{"formula": "cubic scandium sesquioxide", "case": "F_i defect", "xc": "DD-RSH-CAM", "remark": "the guest may have taken a host atom's site", "minimum F–Sc interatomic distance in charge state +3 [Å]": 2.12, "minimum F–Sc interatomic distance in charge state +2 [Å]": 2.20, "minimum F–Sc interatomic distance in charge state +1 [Å]": 2.20}